First-principles data

Calculations on an m-Hf0.5Zr0.5O2 (-111) slab in vacuum (P21/c, 6 cation layers) (Hf–Zr plane-alternated film, bare, 1 Ca_Hf and 1 V_O per cell of area 44 Å², dopants in the middle layers) with r2SCAN on r2SCAN+rVV10 geometries (remark: not checked against measurements) yield a Ca solution energy with rock-salt CaO as the Ca source and monoclinic HfO2 as the sink of 1.477 eV per Ca and an unsigned change in vacuum-level step relative to the undoped film of 0.12 eV.